DFT results

With DFT (r2SCAN), we obtain for the H-decorated V_N near the interface between Al$_2$SiO$_5$ and GaN(0001) (1.5 Å from the Al$_2$SiO$_5$/Ga-face GaN(0001) interface (interface 1), on the GaN side) (remark: one site in one model; a metastable level in HSE06; the passivant doesn't stay bonded at the defect; the same calculation in HSE06 missed its lab check) a defect transition level (+1/0) above E$_V$ of GaN of 1.05 eV.
Calculations on the reaction Al(C2H5)3* + CuCl* → Al(C2H5)3Cl* + Cu* on Al/Cu-terminated η2-CuAl(001) (axes b < c < a) with harmonic transition-state theory on RPBE//rev-vdW-DF2 (remark: only an estimate, as no saddle converged) yield a base-10 logarithm of the per-site forward rate constant in s⁻¹ at 200 °C and unit coverages of 2.4, a base-10 logarithm of the per-site forward rate constant in s⁻¹ at 300 °C and unit coverages of 4.1, a base-10 logarithm of the per-site forward rate constant in s⁻¹ at 400 °C and unit coverages of 5.3 and a lg(k$_{rev}$/s⁻¹) at 300 °C, site-normalised, unit coverages of 6.5.
With r2SCAN+rVV10, we obtain for a bilayer of MoSiGeN4 (N-Si-N-Mo-N-Ge-N from the bottom) sliding from AbBcBbA BcCaCcB to AbBcBbA CaAbAaC stacking (sites lettered from the bottom, anions in capitals) a lattice constant (fixed at the monolayer value) of 2.942 Å.
With r2SCAN+rVV10 with HSE06 band edges + a hydrogenic model with r2SCAN's band mass, we obtain for Pb on Sb's site in rhombohedral Sb2Te3 (space group R-3m) (in the growth that favours it most, with chemical potentials relative to the elements of -0.97 eV for Pb and -0.33 eV for Sb) (remark: an unsure finite-size correction; not checked against measurements) a formation energy at the VBM for charge state 0 of 0.11 eV.
Calculations on a C atom (in C9H17N2Zr; bonded to 3 H and N; one of 4 alike) of reacted ZrCp(NMe2)3 (split into C9H17N2Zr (on Si and Ti) and C2H6N (on Ti)) on clean C54 TiSi$_2$(001) surface (θ = 0.64 nm⁻²) with PBEsol ΔSCF on r2SCAN+rVV10 geometries (remark: not checked against measurements; the thin slab distorts; the surface is metastable, as it has a lower form; other products may be lower) yield a C 1s binding energy plus the adsorbate-free surface's work function, minus the 1s binding energy of C bonded to 3 H and N in gas-phase ZrCp(NMe2)3 of -1.50 eV.
Calculations on TS2 for H$_3$O⁺-promoted hydrolytic cleavage of the Si–O bond of Si(OH)$_2$F–OSi(OH)$_3$, a cluster model of SiO$_2$, in water (no further explicit waters, etchant at 1 mol/L, associative path; at this point: Si-O breaks and H transfer) with ωB97M-V/SMD//B3LYP-D4 yield a Si(central)–O(leaving) Wiberg index of 0.19, a net atomic charge of the silicon centre from intrinsic atomic orbitals of 2.01 e and an IAO-derived partial atomic charge on the O being displaced of -0.86 e.
Calculations on the mean spectrum of 8 random O atoms in amorphous InGaZnO4 of low density (5.24 g/cm³) (defect-free, quenched sample 5, 1 eV broadening, energy scale calibrated to ZnO's measured peak) with r2SCAN with half a core hole (remark: such values missed their lab check; a learned potential made the glass) yield an oxygen K-edge XAS onset (0.25 Mb cross-section threshold) of 531.85 eV, an O K-edge XAS intensity-weighted average energy (IWAE, 528–548 eV) of 538.87 eV and an O K-edge NEXAFS peak energy (sole peak) of 534.6 eV.
With PBEsol ΔSCF on r2SCAN+rVV10 geometries, we obtain for a C atom (bonded to O and 3 C) of intact adsorbed tBuOH on Ir(111) surface with a 1/4 ML (2×2) oxygen overlayer in fcc hollow sites (θ = 0.98 nm⁻²) (remark: not checked against measurements) a core-level C 1s binding-energy shift (relative to C bonded to O and 3 C in gaseous tBuOH, after adding the adsorbate-free surface's work function) of -0.28 eV.
With r2SCAN molecular dynamics, we obtain for one impact of a neutral 50 eV Ar atom on amorphous SiO$_2$ (1.4 free OH nm⁻²) (incident at 55° from the normal, on a line that passes 1.36 Å from O 3.6 Å below the top and 1.60 Å from O 4.2 Å below the top, slab at 0 K, depths below the host's highest atom, negative above it) (remark: one trajectory, not a mean; a learned potential made the glass) a projectile depth after 26 fs of -0.48 Å, a projectile depth after 30.2 fs of -0.13 Å, a projectile depth after 55.5 fs of 1.90 Å, a projectile depth after 74.7 fs of 2.76 Å, a projectile depth after 85.9 fs of 2.87 Å and a projectile depth after 301.3 fs of 2.70 Å.
Calculations on the recoil ejection of H from the surface of Si(111) surface capped with one H per outermost atom and then modified by adding HCl at an areal density of 1.7 nm⁻² (1.15 nm² slab at 0 K, outermost H launched along the outward normal, 1 bond to substrate Si) with RPBE on r2SCAN geometries (remark: the same calculation in r2SCAN missed its lab check on differences between elements' cohesive energies) yield a neutral H removal energy at frozen geometry of 3.48 eV.
Calculations on monoclinic (P21/c) Hf0.5Zr0.5O2 with Sc on 9.38% of the cation sites and P on 9.38% of the cation sites (stress-free, one quasi-random Hf13Zr13Sc3P3O64 cell) with HSE06 on r2SCAN+rVV10 geometries (remark: not checked against measurements) yield a total energy relative to the ferroelectric orthorhombic phase (Pca21) of -111.9 meV per formula unit.
With r2SCAN+rVV10, we obtain for EtOH adsorbed on Ge(111), with one H on each top Ge atom (0.80 intact molecules per nm²) (remark: not checked against measurements) an E$_{slab}$+ads − E$_{slab}$ − E$_{ads}$,free of -0.23 eV.
Calculations on the product complex of the gas-phase ligand exchange BBr3 + Al(N(CH3)2)3 → BBr2N(CH3)2 + Al(N(CH3)2)2Br (calculated as a singlet) with ωB97X-D3(BJ) yield a d(Al–Br) for the bond formed by the reaction of 2.27 Å and a Mayer bond order of the Al–Br bond formed in the reaction of 1.13.
Calculations on the homogeneous gas reaction in which Pt(PF$_3$)$_3$ oxidatively adds CH$_4$ to afford PtH(CH$_3$)(PF$_3$)$_3$ with transition-state theory with Eckart tunneling on ωB97M-V//ωB97X-D3(BJ) (remark: this method missed its lab check on rates; may be far slower at low pressure) yield a log10 of the high-pressure-limit rate constant (cm³ molecule⁻¹ s⁻¹) at 100 °C of -31.0, a log10 of the high-pressure-limit rate constant (cm³ molecule⁻¹ s⁻¹) at 200 °C of -27.2, a log10 of the high-pressure-limit rate constant (cm³ molecule⁻¹ s⁻¹) at 300 °C of -24.6 and a log10 of the high-pressure-limit rate constant (cm³ molecule⁻¹ s⁻¹) at 400 °C of -22.8.
With r2SCAN+rVV10, we obtain for Pt on Sb's site in orthorhombic Sb2Se3 (space group Pnma) (on the 4c site with 6 Se neighbours at a mean 2.95 Å) a Bader charge of the Pt atom in charge state +3 of 0.19 e, a Bader charge of the Pt atom in charge state +1 of 0.22 e, a Bader charge of the Pt atom in charge state -1 of 0.01 e and a Bader charge of the Pt atom in charge state -3 of -0.25 e.
Calculations on a Nb-for-Hf substitution adjacent to a Mg-for-Hf substitution in m-HfO$_2$ (0 charge state, S = 1/2, symmetry close to C1) with r2SCAN on HSE06 geometries (remark: this charge is never the stable one) yield a summed spin population Σρ(Hf) of -0.03 electrons, a summed spin population Σρ(Mg) of 0.00 electrons, a summed spin population Σρ(Nb) of 0.00 electrons and a summed spin population Σρ(O) of 1.04 electrons.
With DFT-LDA, we obtain for polar orthorhombic (Pca21) HfO2 with Al on 6.25% of the cation sites and Nb on 6.25% of the cation sites ((001) film at 0% biaxial strain, one quasi-random Hf28Al2Nb2O64 cell, uniform polarization reversal with oxygen crossing the cation planes, through Pbcm) (remark: not checked against measurements) a polarization reversal barrier of 153.8 meV per formula unit, an energy offset of the reversed-polarization state from the starting state, without dopant migration of 2.9 meV per formula unit and a ½ΔP on switching, c-axis component of 72.3 μC cm⁻².
Calculations on a Zn atom (bonded to 4 O; 2.45 Å from the defect) at two interstitial H from a split H2 (charge 0; as one H on metal and a hydroxyl; the metals nearest to either H are Zn at 1.6 Å, Zn at 2.5 Å, In at 2.6 Å, In at 2.6 Å and In at 2.8 Å) in amorphous oxide with a metal composition of In:Ga:Zn = 1:1:2 with HSE06 on r2SCAN geometries (remark: such values missed their lab check; a learned potential made the glass) yield a QCC C_Q for Zn-67 of 27.1 MHz.
Calculations on W-substituted α-Ga$_2$O$_3$ (R-3c) ([W] = 1.3×10²¹ cm⁻³, 3.12% of Ga sites) (periodic charge-neutral dopants, lattice of the undoped crystal from r2SCAN, site point group 3, no spin-orbit coupling) with DFT (r2SCAN) (remark: not checked against measurements) yield a shift of the valence band maximum on doping, referenced to the host atomic cores of -0.038 eV, a spectral weight retained by the valence band edge of 96 %, a tungsten character of the valence band edge of 0.1 % and a VB edge exchange splitting (minority spin minus majority spin) of 0.012 eV.
Calculations on the ligand transfer F* + SiHCl(CH3)2 → Cl* + SiHF(CH3)2, which hands Cl to a top In atom (originally bonded to 6 F) on (01-12) surface of InF$_3$ (A = 1.17 nm² per surface cell) with r2SCAN+rVV10 (remark: this method missed its lab check on barriers; a more strongly bound state lies off this path) yield a highest overall barrier between any state and a later state, with the desorption step counted of 0.49 eV.
Calculations on an N atom (in C4H13N2Si; bonded to 2 C and Si; one of 2 alike) of the adsorbed product of the step O-H* + SiH(NMe2)3 → O-SiH(NMe2)2* + HNMe2 on hydroxylated (0001) surface of wurtzite ZnO with 5.6 bridging OH groups per nm² (θ = 0.92 nm⁻²) with r2SCAN ΔSCF on r2SCAN+rVV10 geometries (remark: not checked against measurements; the slab has an unscreened polarization field; the product may have lower forms) yield an E$_B$(N 1s) − E$_B$(N 1s, N bonded to 2 C and Si in gas-phase SiH(NMe2)3) of -1.46 eV, a N 1s core-electron binding-energy shift excluding final-state relaxation, relative to N coordinated by 2 C and Si in gas-phase SiH(NMe₂)₃ of -0.41 eV and a final-state (screening) part of the N 1s shift relative to N bonded to 2 C and Si in gaseous SiH(NMe2)3 of -1.05 eV.
Calculations on a Zn atom (bonded to 4 O; 3.64 Å from the defect) at an O vacancy holding two H (charge +2; as one H on metal and a hydroxyl; the missing O was bonded to 2 Ga and 1 Zn; nearest metals Ga at 1.7 Å, Zn at 2.0 Å, Ga at 2.5 Å, Zn at 2.9 Å and Ga at 3.1 Å) in amorphous ternary oxide containing gallium and zinc in a mole ratio of 2 to 1 with HSE06 on r2SCAN geometries (remark: such values missed their lab check; a learned potential made the glass; includes a lasting rearrangement of the glass) yield a QCC C_Q for Zn-67 of -21.6 MHz.
Calculations on an O atom (bonded to 3 In; 3.47 Å from the defect) at an O vacancy (charge 0; the missing O was bonded to 2 In and 1 Ga; nearest metals In at 1.9 Å, In at 2.1 Å, Ga at 2.2 Å, In at 3.6 Å and In at 3.6 Å) in amorphous ternary oxide containing indium and gallium in a mole ratio of 2 to 1 with LAK on r2SCAN geometries (remark: such values missed their lab check; a learned potential made the glass; it may ionize in a larger cell) yield a C_Q (e²qQ/h) of ¹⁷O of 3.76 MHz.
Calculations on a vanadium-for-Si substitution adjacent to a Be-for-Si substitution in 4H-SiC (4H polytype, charge -2, spin 1/2, on the hexagonal site of Si and the quasi-cubic site of Si, about Cs symmetry, nucleus: C with 3 Si at 1.86 to 1.87 Å and 1 V at 2.09 Å, 2.09 Å from the atom with the most spin) with r2SCAN on HSE06 geometries yield a Voronoi atomic spin population ρ of 0.006 electrons.
Calculations on a Hf atom (bonded to 4 Br, and to 3 Co of the surface) of intact adsorbed HfBr4 on pristine cobalt (0001) substrate (θ = 1.19 nm⁻²) with r2SCAN on r2SCAN+rVV10 geometries yield a ground-state Bader charge of Hf of 1.84 e, a QTAIM charge of Hf in the presence of the core hole, including the hole's charge of 1.48 e, a ground-state local spin moment of Hf of -0.48 Bohr magnetons, a μ$_{spin}$(Hf) with the core hole of -0.79 Bohr magnetons and a ΔN$_{Bader}$ of the adsorbate (core-hole state minus ground state, overestimates charge transfer) of 1.17.
Calculations on gaseous GaMe3(thf) (name: trimethyl(tetrahydrofuran)gallium) with ωB97M-V without VV10//ωB97X-D3(BJ) (remark: not checked against measurements) yield an α$_{iso}$ (static, electronic) of 17.7 Å³.
Calculations on a Zn atom (bonded to 4 O; 3.41 Å from the defect) at an O vacancy with one H 3.5 Å away (charge -1; as H on metal; the missing O was bonded to 1 In, 1 Ga and 1 Zn; the metals nearest to the vacant site are Zn at 1.7 Å, In at 1.9 Å, In at 2.4 Å, Zn at 3.3 Å and In at 3.4 Å) in amorphous oxide with a metal composition of In:Ga:Zn = 2:1:2 with HSE06 on r2SCAN geometries (remark: such values missed their lab check; a learned potential made the glass; it may ionize in a larger cell; metals trap two of the electrons, and in HSE06 such forms are almost never as stable as charge +1) yield a QCC C_Q for Zn-67 of 22.6 MHz.
With DFT (r2SCAN), we obtain for a Ga atom (bonded to 4 O; 3.36 Å from the defect) at interstitial H (charge +1; as a hydroxyl; nearest metals Zn at 2.4 Å, Zn at 2.5 Å, Ga at 2.6 Å, Zn at 2.7 Å and Ga at 3.4 Å) in amorphous ternary oxide containing gallium and zinc in a mole ratio of 1 to 2 (remark: not checked against measurements; a learned potential made the glass; includes a lasting rearrangement of the glass; without the cell's charged background, about 0.2 eV higher per unit of positive charge; with the core hole its sign may differ) a Ga 1s BE shift (initial state only) vs. mean Ga BE of the defect-free film of -0.06 eV and a change in the atom's initial-state Ga 1s binding energy on introducing the defect of 0.13 eV.
Calculations on a H interstitial defect adjacent to a Zn-for-Ga substitution in beta-Ga$_2$O$_3$ (gallium site having 4 oxygen neighbours, mean distance 1.84 Å, excess of spin-up over spin-down worth 1 μB at charge +1 and 0 μB at charge 0) with DFT (r2SCAN) (remark: from an extrapolated curve; such barriers missed their lab check, and real ones can be far lower) yield a Marcus barrier for conduction-band electron capture by the +1 charge state of 1.53 eV.
With rev-vdW-DF2, we obtain for HCO adsorbed on the Ru(10-15) surface precovered with 8.9 × 10^14 O atoms/cm² (lateral cell area: 1.35 nm²) (remark: this method missed its lab check on clean surfaces; the layer rearranges into a higher form than its reference, and a lower one may exist; the search may have missed a lower arrangement of the layer) an E$_f$ [CH$_4$(g)/H$_2$O(g)/H$_2$(g) reference] of 1.56 eV and a ΔΔE_ads vs. clean surface (positive = weaker binding) of 0.92 eV.
With hybrid DFT (HSE06), we obtain for near-interfacial O_i defect in an a-HfO$_2$/a-InGa$_3$Zn$_2$O$_8$ stack (0.3 Å into the amorphous InGa3Zn2O8 from interface 1, bonded to 1 O + 2 Zn at charge +1, bonded to 2 Hf + 2 Zn at charge -2, Fermi level at the VBM of amorphous InGa3Zn2O8, against O2 molecules) (remark: one site in one model; not converged with the cell's size; not checked against measurements) a defect formation energy in charge state +1 of -1.02 eV.
With PBEsol on r2SCAN geometries, we obtain for an added Rh atom in a-In$_2$O$_3$ (q = +3, cell-to-cell mean) (remark: not checked against measurements; a learned potential made the glass; charge or spin leaves the guest in some cells; a lower path may be missing) a ΔE‡ for 10 Å migration from the lowest-energy site of 3.72 eV.